HSE06 hybrid DFT run on Ge, F at an interstitial site neighboring a substitutional N dopant (Fᵢ–N_Ge), at the experimental lattice parameters, q = 0, point group C1, nearly Cs (remark: the structure may be metastable in r2SCAN) finished: mean bond length d_N–Ge from the defect N to its 3 nearest Ge atoms (64-atom host supercell, 1×1×1 k-mesh) = 1.935 angstrom, defect bond length d_F-Ge from a single-k-point calculation in the 64-site supercell = 1.781 angstrom